DFT results

With r2SCAN-L, we obtain for Cu2ZnSi2 (space group C2/m) ((001) in-plane biaxial strain of +2%, no out-of-plane cell relaxation) a density of states within about 0.2 eV of the Fermi level of 0.317 states/eV per atom.

Calculations on BaNiCu2 (space group R-3m) with v2-sregTM yield a density of states within about 0.2 eV of the Fermi level of 0.575 states/eV per atom and a mean Fermi velocity of 4.450 10⁵ m/s.

Calculations on Mo3Sb (space group Pm-3n) with DFT (PBEsol) yield a density of states within about 0.2 eV of the Fermi level of 0.695 states/eV per atom.

With r2SCAN meta-GGA, we obtain for LaSn (space group Pm-3m) a density of states within about 0.2 eV of the Fermi level of 1.289 states/eV per atom and a mean Fermi velocity of 4.030 10⁵ m/s.

With LAK, we obtain for La4PTe2S (space group P2/m) a density of states within about 0.2 eV of the Fermi level of 0.421 states/eV per atom.

Calculations on La2Mo2C3 (space group C2/m) with TM (remark: doubtful: the average over energy may be far from the value at the Fermi level itself, and can even change the other way) yield a density of states within about 0.2 eV of the Fermi level of 0.409 states/eV per atom.

With r2SCAN meta-GGA, we obtain for W2GaC (space group P6_3/mmc) a density of states within about 0.2 eV of the Fermi level of 0.497 states/eV per atom, a shear modulus (Hill average) of 99.15 GPa, a Young's modulus (Hill average) of 259.1 GPa, an elastic constant C11 of 322.1 GPa, an elastic constant C12 of 117.6 GPa and an elastic constant C13 of 208.3 GPa.

Calculations on IrCoRhAl4 (space group Amm2) ((001) in-plane biaxial strain of +1%) with DFT-LDA yield a density of states within about 0.2 eV of the Fermi level of 0.446 states/eV per atom.